Simulation summary

Crystal; Case; Theory; Remark; Permeation activation energy E_P (maximum along the most favorable pathway through the glass, measured from the free gas) [eV]; E_a for diffusion (highest transition state on the easiest route through the glass vs. the most stable site) [eV]; Zero-point energy correction to the permeation barrier [eV]
amorphous SiO2 of low density; one Cl2 molecule, at one cell's bottleneck, in a ring of 9 Si and 9 O atoms, centred 2.3 Å from the nearest atom of the undisturbed glass, closest contact Cl to O 2.68 Å; r2SCAN+rVV10; "not checked against measurements; the glass is a bond-switching model"; 0.81; 1.28; 0.03